DFT results

Compound, System, Functional, Remark, C_Q(¹⁷O) [MHz]
amorphous InGaZnO4 of low density (5.53 g/cm³), "O atom (bonded to 2 In, 1 Ga and 1 Zn; 3.09 Å from the defect) at an O vacancy holding one H (charge -1; as H on metal; the missing O was bonded to 2 In and 1 Zn; nearest metals Zn at 1.7 Å, In at 1.7 Å, In at 2.3 Å, Zn at 3.2 Å and In at 3.3 Å)", LAK on r2SCAN geometries, "such values missed their lab check; a learned potential made the glass; metals trap two of the electrons, and in HSE06 such forms are almost never as stable as charge +1", -3.22